DFT results

Within GLLB-SC, PbKCsF6 (P3m1) (-3% biaxial strain in the (0001) plane) is found to have a computed band gap of 6.40 eV.
Within DFT-r2SCAN, Zn2MgSr (Amm2) is found to have a computed band gap of 0.00 eV.
Within BEEF-vdW, LuWO4 (P2/c) (at 10 GPa) is found to have a computed band gap of 0.00 eV.
Within HISS, Zn4LaCa (Imm2) is found to have a computed band gap of 0.00 eV.
indium disilicate (In2Si2O7) (C2/m) (-2.4% uniaxial strain along [010], other dimensions held) was studied in evGW0@r²SCAN (remark: doubtful: the step to a band edge, which was taken from another method's bands, may not hold here), where its computed band gap equals 5.79 eV.
In experiments on Mg0.5Zn0.5O (alloy), the band gap is 4.5 eV (film, metastable solid solution). Within DFT-HSE06, MgZnO2 (I41/amd) (on the lattice of MgNiO2) is found to have a computed band gap of 4.03 eV.
ordered InP0.4As0.4Sb0.2 (R3m) was studied in DFT-HSE06, where its computed band gap equals 0.00 eV.
Within DFT-HSE06, Si3C2Ge (I-4m2) (+1.5% biaxial strain in the (100) plane) is found to have a computed band gap of 0.00 eV.